Simulation summary

formula & symmetry & functional & result & experiment \\
\hline
FeRhSi & P$\bar{3}$m1 & r²SCAN+rVV10 & maximum local magnetic moment 3.16 μB; saturation magnetisation μ_0M_s 0.91 T; spin polarization ratio at the Fermi energy (absolute value) 5 %; E(lowest non-FM order) − E(FM) 13 meV per magnetic atom & - \\
Rb2AuIn & Cmcm & DFT-r2SCAN & mass density 4.82 g cm⁻³; cohesion energy 2.04 eV/atom; electronic DOS g(E$_F$) 0.706 per eV per atom & - \\
orthorhombic perovskite lanthanum chromite & - & DFT-HSE06 & calculated direct band gap 4.44 eV & optical gap 3.4 eV (orthorhombic, optical measurement) \\
YMnPO & P4/nmm & r²SCAN+rVV10 & V/N 15.9 Å³ per atom & - \\
K$_2$Ca$_3$Ge$_8$ & Pm & DFT-HSE06 & calculated energy gap 0.66 eV & - \\
NaMnTe2 & Fd-3m & DFT-r2SCAN & calculated energy gap 0.00 eV & - \\
Hg9O8Cl2 & P-1 & r²SCAN+D4 & V/N 18.2 Å³ per atom & - \\
CaFe$_2$AsP & P4/mmm & DFT-r2SCAN & V/N 17.4 Å³ per atom & - \\